Calculated properties

Hf5SSe9 (Cm), sheet, 1 layer
functional: HSEsol
calculated smallest valence-to-conduction band gap at the same k-point: 1.398 eV

PtLi2F6(100) (P4_2/mnm), film thickness 4.6 Å
functional: HISS
calculated smallest valence-to-conduction band gap at the same k-point: 3.197 eV

HfGeO4 (P-421m)
functional: HSE06
calculated smallest valence-to-conduction band gap at the same k-point: 4.420 eV

Be2Y2SiO7 (P-421m), (100) surface, 7.3 Å film
functional: HSE06
calculated smallest valence-to-conduction band gap at the same k-point: 5.486 eV

ZrTl2F6(10-10) (P-3m1), film thickness 10.5 Å
functional: vdW-DF3-opt2
calculated smallest valence-to-conduction band gap at the same k-point: 5.258 eV

KCl2 (C2/m)
functional: HSE06
calculated smallest valence-to-conduction band gap at the same k-point: 4.373 eV

CuYS2(11-20) (P3m1), film thickness 7.7 Å
functional: PBEsol
calculated smallest valence-to-conduction band gap at the same k-point: 1.705 eV

HgHI (P1)
functional: HSEsol
calculated smallest valence-to-conduction band gap at the same k-point: 2.332 eV

In5Cl3I2 (C2/m)
functional: HSE06
calculated smallest valence-to-conduction band gap at the same k-point: 1.975 eV

In3AsS3(010) (Cm), film thickness 8.1 Å
functional: PBEsol
calculated smallest valence-to-conduction band gap at the same k-point: 1.456 eV

Ba2PI(11-20) (R-3m), film thickness 9.4 Å
functional: vdW-DF-C09
calculated smallest valence-to-conduction band gap at the same k-point: 1.566 eV

HgCd2SSe2 (P3m1)
functional: HISS
calculated smallest valence-to-conduction band gap at the same k-point: 1.210 eV
hole effective mass mh* harmonically averaged over directions: 0.242 m_e

RhTlFr2F6(110) (Fm-3m), film thickness 13.1 Å
functional: TM
calculated smallest valence-to-conduction band gap at the same k-point: 1.848 eV

LuKO2(11-20) (R-3m), film thickness 6.7 Å
functional: r2SCAN+D3(BJ)-ATM
calculated smallest valence-to-conduction band gap at the same k-point: 2.668 eV

Cd3Mg2Se3Te2(11-20) (R3m), film thickness 8.8 Å
functional: HISS
calculated smallest valence-to-conduction band gap at the same k-point: 2.738 eV

Ta3O7F (Cmmm)
functional: HISS
calculated smallest valence-to-conduction band gap at the same k-point: 5.264 eV